Computed values

BaCuS2 (P4/mmm) by SevenNet-0 (machine-learned potential) => bulk modulus 50 GPa
CaRhNiSi2 (I-4m2), (100)-oriented surface, 7.9 Å slab by DFT-r2SCAN => mean distance to the nearest neighbour 2.432 Å, distance between the film's outermost nuclei 6.279 Å, shortest distance between two atoms 2.254 Å
WAlO4 (Cmmm), Sc dopant on a W site (ScW), sublattice concentration 1/4 by MS1 (remark: doubtful: the average over energy may be far from the value at the Fermi level itself, and can even change the other way) => density of states within about 0.4 eV of the Fermi level 0.121 states/eV per atom
Ag5Se2S (Imm2), (100)-oriented surface, 10.9 Å slab by DFT (LDA) => density of states within about 0.2 eV of the Fermi level 0.499 states/eV per atom
W3P2N (P-62c) by DFT-r2SCAN => volume 13 Å³ per atom
InGa4AsSb4 (Cm) by DFT-HSE06 => lattice constant a 14.34 Å, lattice constant b 4.336 Å, lattice constant c 10.62 Å, density 5.519 g/cm³, mean distance to the nearest neighbour 2.604 Å, β of the conventional cell 119.5 °
Pd2In3 (P-3m1) by HISS => density of states within about 0.4 eV of the Fermi level 0.211 states/eV per atom
NiFe (I41/amd), (001)-oriented surface, 12.4 Å slab by BEEF-vdW (remark: doubtful) => density of states within about 0.2 eV of the Fermi level 1.005 states/eV per atom, spin polarisation near the Fermi level -80.18 %
LaRhAsF (P4/nmm), (101)-oriented surface, 10.9 Å slab by DFT-HSE06 (remark: doubtful: it includes the strain energy of another functional's geometry) => surface energy 1.0 J/m²
beta-RbCuC2, (110)-oriented surface, 6.3 Å slab by DFT-HSE06 => calculated smallest direct gap 3.407 eV
pyrite-type GeN2 (Pa-3), (001)-oriented surface, 7.0 Å slab by HISS => electron affinity 3.1 eV
PdAuAgSn2 (P3m1) by DFT-PBEsol => volume 20 Å³ per atom
MgAg2SiS4 (I-42m), neutral Mg-on-Si antisite, 32-atom cell, from the pure elements by PBEsol+D3(BJ) (remark: doubtful: it includes the strain energy of another functional's geometry) => formation energy 0.8 eV
SrCu2Se2 (P-3m1) by DFT-PBEsol (remark: without LO-TO splitting) => highest zone-center phonon 190 cm⁻¹
VRu3 (P63/mmc), (0001)-oriented surface, 4.2 Å slab by DFT-HSE06 => work function 4.6 eV
HgZn7S7Te (Pm), In dopant on a Zn site (InZn) (site 7 of 7), sublattice concentration 1/14 by DFT-r2SCAN => substitution energy 1.8 eV
Pd7Au6Sn3 (P4/mmm), neutral interstitial C (C(i)), 32-atom cell, chemical potentials of the pure elements by DFT (LDA) (remark: doubtful: it includes the strain energy of another functional's geometry) => formation energy 4.1 eV
TiNb2Al2 (P4/mbm), Hf substituting for Ti, 1 in 6 by DFT-r2SCAN => substitution energy -0.2 eV
Rb2NaP (P63/mmc), (10-10) surface, 13.7 Å film by DFT-r2SCAN => mean distance to the nearest neighbour 3.060 Å, distance between the film's outermost nuclei 13.56 Å, shortest distance between two atoms 2.652 Å
Mn6Fe4CoGe (Amm2) by DFT-PBEsol => formation energy 0.0 eV per atom
wolframite InTaO4 (P2/c), (001)-oriented surface, 10.3 Å slab by HSEsol => calculated smallest direct gap 4.309 eV
CuAg3O4 (Fmmm) by DFT-PBEsol => density of states within about 0.4 eV of the Fermi level 0.489 states/eV per atom, shear modulus (Hill average) 12.66 GPa, Young's modulus (Hill average) 36.77 GPa, highest zone-centre vibration of the computed cell 520.4 cm⁻¹, energy of mixing from AgO and CuO in the P42/mmc structure -4.305 meV/atom, Poisson's ratio (Hill average) 0.452
HfCrFeAl (F-43m), Ni substituting for Fe, 1 in 8 by DFT-PBEsol (remark: doubtful: the moment doesn't fit the electron count, so bands are partly filled on this k-mesh) => net spin moment of the cell 23.48 μB, largest spin moment on one atom 2.541 μB
TiIrGe (P-62c), neutral Ti vacancy (VTi), 36-atom cell, chemical potentials of the pure elements by TM (remark: doubtful: it includes the strain energy of another functional's geometry) => formation energy 3.8 eV
Rb3AuBr2 (I4/mmm), Na dopant on a Rb site (NaRb) (next to 4 Au and 2 Br), sublattice concentration 1/15 by DFT-HSE06 (remark: doubtful: it includes the strain energy of another functional's geometry) => substitution energy 0.5 eV
Pd3NiGe4 (Pm) by DFT-HSE06 => density of states within about 0.4 eV of the Fermi level 0.236 states/eV per atom
Ru2CoNiGe4 (Cm), (010)-oriented surface, 7.5 Å slab by vdW-DF-cx (remark: doubtful: it includes the strain energy of another functional's geometry) => surface energy 1.8 J/m²
In5GaP4As2 (P-4m2), neutral In vacancy (next to 4 As), 24-atom cell, from the pure elements by optB88-vdW (remark: doubtful: it includes the strain energy of another functional's geometry) => formation energy 2.9 eV
In3GaAl3N7 (R3m), neutral In vacancy (VIn) (site 2 of 3), calculated in a cell of 42 atoms by B3LYP => calculated widest gap near the Fermi level 0.882 eV, calculated gap between filled and empty levels 0.882 eV, net spin moment of the cell 3 μB, largest spin moment on one atom 0.661 μB
Al3GaGe4Se4 (Pm) by rVV10 (remark: doubtful: the gap is so narrow that the bands may be inverted) => hole mass (harmonic mean over directions) 0.122 m_e
Ta5Si3 (Fmmm), Pd dopant on a Si site (PdSi) (9-fold site), sublattice concentration 1/12 by DFT-PBEsol => substitution energy 1.6 eV
Eu2Hf2O7 (Fd-3m), N substituting for O (next to 4 Eu), 1 in 28 by DFT-PBEsol => lattice constant a 10.52 Å, mean distance from the doped site to its 4 nearest neighbours 2.278 Å, change in volume per atom 0.019 %